DFT results

* amorphous InGaZnO4 (a-InGaZnO4), O atom (bonded to 2 In, 1 Ga and 1 Zn; 2.74 Å from the defect) at an O vacancy holding one H (charge -1; as H on metal; the missing O was bonded to 2 Ga and 1 Zn; nearest metals Ga at 1.9 Å, Zn at 2.1 Å, Ga at 2.7 Å, Ga at 3.1 Å and Zn at 3.4 Å): r2SCAN meta-GGA (remark: not checked against measurements; a learned potential made the glass; it may ionize in a larger cell; metals trap two of the electrons, and in HSE06 such forms are almost never as stable as charge +1; without the cell's charged background, about 0.2 eV higher per unit of positive charge; with the core hole its sign may differ) initial-state O 1s binding-energy shift (relative to its element's mean in the defect-free film) 0.22 eV, initial-state O 1s binding-energy shift (relative to the same atom without the defect) -0.15 eV